cubic diamond (C), substitutional hafnium dopant, spin magnetic moments of 1 and 0 μB in charge states +1 and 0, respectively | DFT (r2SCAN) (remark: such energies were too low in their lab check) | vertical emission energy for radiative electron capture at charge state +1: 3.93 eV | vertical photoionisation energy for hole release from charge state +1: 0.42 eV